Simulation summary

Formula & Space group & System & Theory & Result \\
\hline
O8Sr5Y2 & Cmcm, no. 63 & - & r²SCAN+rVV10 & magnetic moment per atom 0.00 μ_B/atom \\
Ga2HgS2Se2 & P-4m2, no. 115 & - & HSE06 & calculated smallest direct band-gap energy Eg,dir 1.34 eV; calculated band gap with SOC 1.24 eV \\
FeGaN2 & I-42d & - & HSE06 & calculated band gap 3.14 eV \\
PaSbO4 & Pna21 & - & r²SCAN & modulus of rigidity 36 GPa; Young's modulus 82 GPa \\
LaNi2 & P6_3/mmc, no. 194 & (10-12) surface, no spin & r²SCAN & surface formation energy 1.02 J m⁻² \\
Mg3N4W & Pnma, no. 62 & - & r²SCAN & magnetic moment per atom 0.00 μ_B/atom \\
Ca2CsHfNb2O10Rb & Pmc2_1, no. 26 & - & r²SCAN & V/N 14.7 A^3/atom \\
Se3SiTb & R-3, no. 148 & v_Tb^0, Tb-rich & r²SCAN & defect formation energy 7.88 eV \\